Simulation summary

When a shorted capacitor of polar (Pca21) HfO2 (001) between W(110) electrodes (8 cation planes thick, bcc W strained to fit the film, abrupt single-domain model, polarization counted from cubic fluorite, with 1/2 O added for each outermost cation at its top interface, polarized toward the top interface) is calculated with r2SCAN+rVV10 (remark: not checked against measurements; includes any change in the interface's reconstruction), the uncorrected ΔE<sub>ox</sub> (stoichiometric → oxidised interface, vs. O<sub>2</sub> at 0 K) is -4.30 eV per O added.

We ran PBEsol on HSE06 geometries on the (Nb<sub>Hf</sub>–F<sub>O</sub>) defect complex in m-hafnium dioxide (charge +1, spin 1/2, on the O site with 3 Hf at a mean 2.08 Å, about C1 symmetry, nucleus: Hf with 7 O at 2.03 to 2.28 Å, 3.35 Å from the atom with the most spin) and found that its Voronoi atomic spin population ρ is 0.002 electrons.